Relaxed structures from a DFT study of Fe on Ge's site at the 30° Shockley partial in Ge (Fd-3m)

They can include metastable forms and reference structures, such as a clean host or a free molecule. Learned potentials proposed many of the starting structures, and made any amorphous part.

The defect in the dipole's cell (FeGe575, charge -1, net moment 3 μB), relaxed in r2SCAN:
576
Lattice="21.4749 -19.7064 0.976 20.3655 19.7064 -0.8394 0 0 16.0607" pbc="T T T"
Ge 12.512 9.419 -0.33
Ge 28.774 10.251 -0.288
Ge 17.227 6.144 -0.159
Ge 26.5 6.964 -0.187
Ge 26.473 9.413 -0.198
Ge 14.849 10.243 -0.219
Ge 14.868 12.717 -0.205
Ge 17.284 3.685 -0.088
Ge 24.254 3.684 -0.069
Ge 24.195 6.139 -0.131
Ge 19.549 6.958 -0.13
Ge 19.525 9.417 -0.15
Ge 21.846 10.233 -0.146
Ge 21.85 12.692 -0.12
Ge 17.21 13.524 -0.135
Ge 24.166 13.514 -0.147
Ge 17.263 15.987 -0.067
Ge 24.202 15.971 -0.083
Ge 21.951 2.86 -0.043
Ge 19.605 16.81 -0.036
Ge 19.767 -0.416 0.093
Ge 15.206 0.403 0.078
Ge 22.071 0.404 0.073
Ge 19.897 -2.871 0.199
Ge 12.94 -0.43 0.155
Ge 12.972 -2.901 0.286
Ge 26.889 -2.877 0.293
Ge 29.327 -6.964 0.444
Ge 10.748 -6.302 0.455
Ge 10.742 -3.896 0.456
Ge 31.665 -3.64 0.507
Ge 8.41 -7.024 0.578
Ge 31.665 -6.121 0.559
Ge 6.139 -2.895 0.696
Ge 34.024 -2.832 0.867
Ge 6.202 -0.41 0.871
Ge 3.946 0.428 0.964
Ge 41.244 -0.42 1.075
Ge 38.942 0.416 1.112
Ge 4.227 2.886 1.194
Ge 34.216 -0.369 1.281
Ge 6.598 3.685 1.279
Ge 6.644 6.151 1.369
Ge 34.54 3.762 1.467
Ge 34.571 6.201 1.521
Ge 8.995 6.934 1.585
Ge 32.229 3.003 1.689
Ge 29.955 7.015 1.664
Ge 29.94 9.452 1.693
Ge 11.348 10.256 1.656
Ge 9.6 -0.652 1.793
Ge 11.437 2.808 1.756
Ge 13.758 3.668 1.837
Ge 13.714 6.134 1.753
Ge 27.666 6.156 1.813
Ge 16.042 6.959 1.83
Ge 16.027 9.424 1.803
Ge 25.314 10.23 1.818
Ge 25.312 12.679 1.841
Ge 18.465 2.862 1.946
Ge 25.421 2.866 1.944
Ge 27.712 3.701 1.866
Ge 20.717 6.136 1.888
Ge 23.03 6.954 1.877
Ge 23.003 9.41 1.859
Ge 18.357 10.239 1.852
Ge 18.369 12.702 1.876
Ge 20.697 13.519 1.895
Ge 23.069 16.807 1.947
Ge 20.777 3.679 1.952
Ge 20.745 15.979 1.963
Ge 16.299 -0.42 2.138
Ge 23.248 -0.419 2.091
Ge 30.063 -0.4 2.082
Ge 11.752 0.381 2.136
Ge 18.601 0.407 2.1
Ge 25.54 0.409 2.066
Ge 18.739 -16.821 2.166
Ge 21.067 -15.992 2.155
Ge 21.126 -13.533 2.236
Ge 21.071 -3.692 2.219
Ge 16.427 -2.876 2.228
Ge 23.383 -2.874 2.231
Ge 16.513 -12.693 2.291
Ge 23.454 -12.713 2.259
Ge 23.475 -10.251 2.296
Ge 16.52 -10.242 2.324
Ge 18.831 -9.423 2.288
Ge 25.805 -9.438 2.349
Ge 18.812 -6.967 2.28
Ge 25.796 -6.974 2.333
Ge 14.174 -6.166 2.343
Ge 21.124 -6.149 2.274
Ge 14.133 -3.711 2.291
Ge 28.086 -3.687 2.345
Ge 11.894 -9.461 2.447
Ge 28.125 -6.153 2.42
Ge 9.582 -3.009 2.43
Ge 30.406 -2.828 2.429
Ge 32.216 0.647 2.352
Ge 30.492 -10.287 2.52
Ge 11.882 -7.022 2.475
Ge 32.844 -6.969 2.593
Ge 7.254 -6.215 2.605
Ge 7.275 -3.777 2.65
Ge 35.189 -6.165 2.777
Ge 35.232 -3.696 2.849
Ge 7.574 0.374 2.798
Ge 37.599 -2.896 2.933
Ge 2.817 -0.425 2.955
Ge 0.529 0.417 3.002
Ge 37.874 -0.435 3.137
Ge 35.616 0.406 3.2
Ge 7.798 2.821 3.27
Ge 35.686 2.889 3.416
Ge 10.175 6.076 3.629
Ge 33.425 7.013 3.552
Ge 10.171 3.58 3.688
Ge 31.098 3.888 3.677
Ge 31.087 6.295 3.684
Ge 12.512 6.931 3.735
Ge 12.516 9.414 3.69
Ge 28.786 10.247 3.728
Ge 26.505 6.972 3.826
Ge 26.477 9.423 3.816
Ge 14.853 10.236 3.801
Ge 14.874 12.707 3.821
Ge 14.955 2.853 3.891
Ge 28.87 2.894 3.877
Ge 17.278 3.678 3.931
Ge 24.257 3.684 3.947
Ge 17.22 6.14 3.858
Ge 24.201 6.14 3.885
Ge 19.544 6.956 3.886
Ge 19.524 9.416 3.864
Ge 21.845 10.235 3.869
Ge 21.855 12.696 3.893
Ge 17.213 13.517 3.89
Ge 24.174 13.517 3.865
Ge 24.219 15.976 3.927
Ge 21.955 2.862 3.974
Ge 17.266 15.979 3.964
Ge 19.603 16.807 3.988
Ge 19.799 -0.414 4.106
Ge 26.646 -0.413 4.121
Ge 15.087 0.401 4.129
Ge 22.095 0.407 4.094
Ge 28.91 0.423 4.065
Ge 22.208 -16.819 4.154
Ge 17.624 -15.981 4.204
Ge 24.55 -15.99 4.185
Ge 17.599 -3.695 4.238
Ge 19.902 -2.87 4.216
Ge 12.775 -0.455 4.234
Ge 17.663 -13.524 4.278
Ge 24.613 -13.528 4.269
Ge 19.979 -12.704 4.256
Ge 26.954 -12.718 4.341
Ge 19.99 -10.245 4.292
Ge 15.365 -9.422 4.342
Ge 22.31 -9.428 4.3
Ge 15.346 -6.972 4.339
Ge 22.293 -6.969 4.291
Ge 24.615 -6.155 4.324
Ge 17.652 -6.15 4.289
Ge 24.565 -3.696 4.263
Ge 12.975 -2.903 4.308
Ge 26.879 -2.864 4.311
Ge 13.065 -10.263 4.423
Ge 26.983 -10.248 4.371
Ge 29.324 -9.436 4.497
Ge 29.335 -6.952 4.453
Ge 10.7 -6.17 4.479
Ge 10.685 -3.708 4.488
Ge 31.685 -3.601 4.498
Ge 8.404 -7.015 4.597
Ge 31.673 -6.097 4.553
Ge 6.18 -2.925 4.702
Ge 6.388 -0.458 4.816
Ge 34.079 -2.856 4.859
Ge 4.083 0.407 4.928
Ge 32.314 0.645 4.921
Ge 41.234 -0.426 5.141
Ge 34.458 -0.417 5.194
Ge 38.957 0.417 5.197
Ge 4.246 2.876 5.198
Ge 6.61 3.676 5.274
Ge 6.653 6.147 5.373
Ge 34.587 3.781 5.453
Ge 34.589 6.217 5.533
Ge 32.291 3.001 5.583
Ge 9 6.935 5.594
Ge 29.951 7.031 5.729
Ge 29.94 9.464 5.73
Ge 11.345 10.27 5.665
Ge 11.405 2.79 5.786
Ge 13.703 6.12 5.774
Ge 27.662 6.164 5.831
Ge 16.035 6.949 5.849
Ge 16.026 9.415 5.822
Ge 25.311 10.229 5.834
Ge 13.74 3.649 5.859
Ge 27.709 3.709 5.88
Ge 20.719 6.138 5.903
Ge 23.031 6.954 5.891
Ge 23.001 9.409 5.874
Ge 18.357 10.231 5.87
Ge 18.376 12.693 5.894
Ge 25.304 12.678 5.863
Ge 20.702 13.516 5.91
Ge 30.291 -0.351 5.982
Ge 18.47 2.864 5.961
Ge 25.42 2.868 5.966
Ge 20.781 3.681 5.969
Ge 20.755 15.976 5.978
Ge 23.081 16.808 5.957
Ge 16.337 -0.42 6.112
Ge 23.24 -0.416 6.136
Ge 18.63 0.41 6.095
Ge 25.532 0.412 6.126
Ge 18.751 -16.815 6.193
Ge 21.074 -15.983 6.179
Ge 21.074 -3.689 6.238
Ge 16.433 -2.876 6.237
Ge 21.13 -13.524 6.256
Ge 16.529 -12.681 6.303
Ge 23.456 -12.702 6.278
Ge 16.526 -10.232 6.34
Ge 23.48 -10.24 6.312
Ge 18.837 -9.417 6.306
Ge 18.814 -6.963 6.3
Ge 25.81 -6.958 6.347
Ge 21.127 -6.146 6.292
Ge 14.139 -3.712 6.313
Ge 23.386 -2.871 6.251
Ge 11.577 0.355 6.258
Ge 11.896 -9.459 6.436
Ge 25.812 -9.425 6.366
Ge 11.887 -7.023 6.438
Ge 14.18 -6.165 6.352
Ge 28.143 -6.132 6.429
Ge 28.113 -3.658 6.352
Ge 30.446 -2.795 6.428
Ge 30.493 -10.284 6.532
Ge 32.836 -6.949 6.605
Ge 7.245 -6.22 6.63
Ge 9.548 -2.998 6.579
Ge 7.251 -3.784 6.7
Ge 35.186 -6.166 6.797
Ge 35.232 -3.7 6.878
Ge 2.889 -0.424 6.926
Ge 7.386 0.411 6.921
Ge 37.59 -2.888 6.956
Ge 0.603 0.417 6.992
Ge 37.784 -0.418 7.189
Ge 9.526 -0.645 7.253
Ge 35.506 0.455 7.256
Ge 7.76 2.844 7.302
Ge 35.663 2.922 7.443
Ge 10.165 6.081 7.648
Ge 33.435 7.02 7.567
Ge 10.152 3.587 7.709
Ge 31.166 3.73 7.666
Ge 31.137 6.184 7.683
Ge 12.504 6.937 7.748
Ge 12.511 9.421 7.702
Ge 28.773 10.255 7.749
Ge 26.498 6.968 7.845
Ge 26.472 9.417 7.831
Ge 14.851 10.236 7.816
Ge 14.873 12.707 7.839
Ge 14.969 2.852 7.903
Ge 28.884 2.912 7.883
Ge 17.283 3.686 7.945
Ge 17.226 6.145 7.874
Ge 24.196 6.139 7.903
Ge 19.548 6.959 7.903
Ge 19.525 9.418 7.883
Ge 21.845 10.235 7.886
Ge 21.849 12.694 7.913
Ge 17.214 13.517 7.901
Ge 24.165 13.515 7.885
Ge 29.114 0.469 8.017
Ge 21.955 2.86 7.992
Ge 24.257 3.682 7.968
Ge 17.271 15.978 7.978
Ge 24.2 15.972 7.95
Ge 19.612 16.809 8.001
Ge 19.776 -0.412 8.141
Ge 26.806 -0.4 8.104
Ge 15.203 0.403 8.111
Ge 22.085 0.406 8.134
Ge 22.226 -16.817 8.167
Ge 17.618 -15.98 8.225
Ge 24.566 -15.99 8.192
Ge 19.901 -2.868 8.234
Ge 12.937 -0.43 8.187
Ge 17.662 -13.521 8.298
Ge 24.621 -13.528 8.279
Ge 19.979 -12.701 8.274
Ge 19.995 -10.241 8.308
Ge 22.316 -9.421 8.317
Ge 22.305 -6.961 8.305
Ge 17.645 -6.145 8.307
Ge 24.629 -6.144 8.338
Ge 17.596 -3.689 8.255
Ge 24.586 -3.682 8.276
Ge 12.972 -2.901 8.317
Ge 26.911 -2.857 8.325
Ge 26.962 -12.723 8.352
Ge 26.987 -10.25 8.384
Ge 13.052 -10.241 8.439
Ge 15.363 -9.423 8.36
Ge 15.338 -6.973 8.357
Ge 29.325 -9.434 8.51
Ge 29.334 -6.948 8.468
Ge 10.747 -6.3 8.486
Ge 10.741 -3.894 8.486
Ge 31.673 -3.584 8.523
Ge 8.409 -7.021 8.611
Ge 31.667 -6.084 8.573
Ge 6.138 -2.894 8.729
Ge 34.059 -2.85 8.878
Ge 6.196 -0.409 8.904
Ge 3.938 0.428 8.999
Ge 41.283 -0.424 9.129
Ge 34.378 -0.411 9.246
Ge 38.997 0.416 9.186
Ge 4.225 2.886 9.227
Ge 6.597 3.685 9.31
Ge 6.644 6.152 9.399
Ge 34.57 3.777 9.497
Ge 34.589 6.214 9.553
Ge 8.994 6.937 9.614
Ge 32.27 3.008 9.702
Ge 29.969 7.006 9.707
Ge 29.946 9.446 9.724
Ge 11.343 10.27 9.68
Ge 9.596 -0.652 9.821
Ge 11.435 2.808 9.786
Ge 13.712 6.135 9.783
Ge 27.674 6.165 9.839
Ge 16.026 9.425 9.84
Ge 13.756 3.669 9.868
Ge 27.725 3.714 9.9
Ge 20.717 6.137 9.92
Ge 16.04 6.96 9.864
Ge 23.031 6.955 9.91
Ge 23.004 9.41 9.891
Ge 18.356 10.239 9.886
Ge 25.315 10.229 9.85
Ge 18.368 12.701 9.915
Ge 25.312 12.679 9.873
Ge 20.696 13.518 9.93
Ge 18.466 2.863 9.978
Ge 25.441 2.867 9.976
Ge 20.779 3.68 9.985
Ge 20.745 15.978 10.002
Ge 23.069 16.807 9.983
Ge 23.324 -0.407 10.138
Ge 30.217 -0.359 10.115
Ge 18.597 0.408 10.135
Ge 25.651 0.415 10.126
Ge 18.753 -16.817 10.21
Ge 21.077 -15.987 10.192
Ge 16.296 -0.42 10.171
Ge 11.748 0.382 10.166
Ge 32.432 0.644 10.23
Ge 21.132 -13.527 10.271
Ge 16.528 -12.681 10.323
Ge 23.459 -12.708 10.291
Ge 23.481 -10.245 10.327
Ge 18.839 -9.414 10.319
Ge 18.821 -6.959 10.311
Ge 21.135 -6.14 10.304
Ge 14.133 -3.71 10.322
Ge 21.087 -3.682 10.251
Ge 16.427 -2.875 10.26
Ge 23.405 -2.864 10.264
Ge 16.528 -10.232 10.355
Ge 25.811 -9.429 10.379
Ge 25.808 -6.963 10.362
Ge 14.175 -6.164 10.374
Ge 28.138 -6.141 10.448
Ge 28.118 -3.671 10.372
Ge 30.49 -10.283 10.548
Ge 11.897 -9.457 10.48
Ge 11.882 -7.019 10.505
Ge 9.58 -3.009 10.461
Ge 30.441 -2.807 10.482
Ge 32.834 -6.948 10.62
Ge 7.254 -6.216 10.639
Ge 7.275 -3.777 10.682
Ge 35.182 -6.158 10.81
Ge 7.572 0.375 10.828
Ge 35.219 -3.689 10.896
Ge 37.593 -2.892 10.967
Ge 2.821 -0.426 11.001
Ge 0.534 0.414 11.059
Ge 37.87 -0.433 11.189
Ge 35.601 0.389 11.267
Ge 7.797 2.822 11.3
Ge 35.669 2.875 11.461
Ge 33.432 7.014 11.584
Ge 10.171 3.581 11.718
Ge 31.158 3.843 11.744
Ge 10.174 6.078 11.659
Ge 31.111 6.258 11.715
Ge 12.511 9.421 11.717
Ge 12.51 6.936 11.762
Ge 26.48 9.419 11.846
Ge 14.847 10.244 11.834
Ge 28.791 10.237 11.761
Ge 14.953 2.853 11.92
Ge 28.899 2.928 11.903
Ge 17.219 6.14 11.889
Ge 24.206 6.139 11.914
Ge 19.543 6.956 11.917
Ge 26.512 6.968 11.859
Ge 19.524 9.416 11.896
Ge 21.845 10.235 11.9
Ge 14.862 12.718 11.858
Ge 21.856 12.695 11.925
Ge 17.204 13.522 11.924
Ge 24.176 13.515 11.897
Ge 21.963 2.863 12.002
Ge 17.276 3.679 11.961
Ge 24.268 3.682 11.977
Ge 17.251 15.984 12.001
Ge 24.221 15.974 11.959
Ge 19.592 16.807 12.023
Ge 19.811 -0.413 12.13
Ge 22.113 0.408 12.114
Ge 22.209 -16.819 12.192
Ge 17.607 -15.985 12.238
Ge 24.55 -15.991 12.219
Ge 19.906 -2.868 12.244
Ge 26.828 -0.396 12.189
Ge 15.08 0.401 12.157
Ge 29.148 0.485 12.184
Ge 17.661 -13.527 12.314
Ge 24.612 -13.53 12.302
Ge 19.977 -12.702 12.288
Ge 19.993 -10.242 12.323
Ge 22.314 -9.422 12.331
Ge 22.305 -6.96 12.321
Ge 17.654 -6.148 12.319
Ge 17.602 -3.694 12.267
Ge 24.594 -3.677 12.294
Ge 12.974 -2.903 12.339
Ge 12.771 -0.456 12.264
Ge 26.953 -12.72 12.372
Ge 26.981 -10.251 12.401
Ge 15.367 -9.421 12.373
Ge 15.348 -6.972 12.369
Ge 24.63 -6.143 12.355
Ge 26.926 -2.86 12.353
Ge 13.069 -10.264 12.453
Ge 29.319 -9.441 12.527
Ge 29.328 -6.961 12.485
Ge 10.7 -6.172 12.511
Ge 10.684 -3.709 12.519
Ge 8.407 -7.022 12.627
Ge 31.656 -6.1 12.59
Ge 31.67 -3.614 12.565
Fe 31.864 0.545 12.599
Ge 6.181 -2.925 12.735
Ge 34.031 -2.805 12.873
Ge 6.394 -0.458 12.85
Ge 4.091 0.406 12.964
Ge 34.09 -0.31 13.094
Ge 41.21 -0.427 13.192
Ge 4.248 2.875 13.231
Ge 38.921 0.413 13.254
Ge 6.611 3.676 13.305
Ge 6.653 6.146 13.404
Ge 34.479 3.727 13.476
Ge 32.242 2.713 13.628
Ge 34.564 6.172 13.562
Ge 8.999 6.934 13.625
Ge 11.343 10.267 13.696
Ge 11.405 2.791 13.816
Ge 13.701 6.122 13.802
Ge 29.966 7.005 13.759
Ge 29.946 9.444 13.76
Ge 13.739 3.651 13.888
Ge 27.722 3.705 13.918
Ge 20.72 6.137 13.931
Ge 27.669 6.158 13.864
Ge 16.034 6.951 13.879
Ge 23.033 6.954 13.918
Ge 16.024 9.418 13.851
Ge 23.003 9.408 13.903
Ge 18.356 10.233 13.9
Ge 25.314 10.225 13.864
Ge 18.373 12.695 13.923
Ge 25.307 12.674 13.893
Ge 20.701 13.516 13.94
Ge 18.47 2.863 13.988
Ge 25.432 2.869 13.996
Ge 20.782 3.681 13.995
Ge 20.753 15.976 14.007
Ge 23.08 16.807 13.987
Ge 16.333 -0.421 14.135
Ge 23.263 -0.418 14.146
Ge 18.625 0.409 14.113
Ge 25.565 0.413 14.134
Ge 18.733 -16.819 14.228
Ge 21.061 -15.988 14.213
Ge 21.123 -13.529 14.289
Ge 16.504 -12.702 14.333
Ge 23.45 -12.708 14.309
Ge 23.475 -10.247 14.343
Ge 18.83 -9.424 14.336
Ge 18.812 -6.968 14.329
Ge 21.126 -6.148 14.321
Ge 14.139 -3.714 14.343
Ge 21.076 -3.69 14.265
Ge 16.431 -2.877 14.265
Ge 23.391 -2.873 14.276
Ge 30.512 -0.356 14.297
Ge 11.579 0.356 14.289
Ge 16.518 -10.248 14.37
Ge 25.805 -9.435 14.397
Ge 25.803 -6.971 14.38
Ge 14.18 -6.168 14.381
Ge 28.117 -3.687 14.398
Ge 11.897 -9.465 14.465
Ge 11.887 -7.028 14.468
Ge 28.134 -6.153 14.465
Ge 30.437 -2.821 14.52
Ge 30.491 -10.286 14.563
Ge 32.828 -6.955 14.635
Ge 9.549 -2.998 14.61
Ge 7.247 -6.223 14.659
Ge 7.254 -3.786 14.73
Ge 35.164 -6.136 14.825
Ge 35.192 -3.656 14.899
Ge 37.556 -2.875 14.984
Ge 2.889 -0.425 14.957
Ge 0.601 0.415 15.023
Ge 7.393 0.412 14.951
Ge 37.624 -0.397 15.197
Ge 35.27 0.455 15.236
Ge 9.531 -0.646 15.286
Ge 7.763 2.845 15.333
Ge 35.605 2.907 15.461
Ge 33.419 7.004 15.592
Ge 10.154 3.588 15.74
Ge 31.171 3.686 15.658
Ge 10.166 6.081 15.678
Ge 31.129 6.146 15.727
Ge 12.506 6.936 15.779
Ge 14.969 2.852 15.932
Ge 28.884 2.886 15.926
Ge 26.734 -0.424 16.149
Ge 29.021 0.427 16.064
Ge 22.222 -16.819 16.195
Ge 24.562 -15.992 16.222
Ge 17.576 -15.996 16.252
Ge 17.643 -13.536 16.325
Ge 24.618 -13.531 16.309
Ge 19.963 -12.712 16.303
Ge 19.986 -10.251 16.338
Ge 22.306 -9.431 16.347
Ge 22.295 -6.971 16.336
Ge 17.641 -6.15 16.335
Ge 17.593 -3.693 16.283
Ge 24.569 -3.697 16.307
Ge 26.96 -12.729 16.382
Ge 26.982 -10.258 16.415
Ge 15.357 -9.432 16.388
Ge 15.335 -6.98 16.386
Ge 24.617 -6.157 16.369
Ge 13.047 -10.254 16.469
Ge 29.32 -9.445 16.544
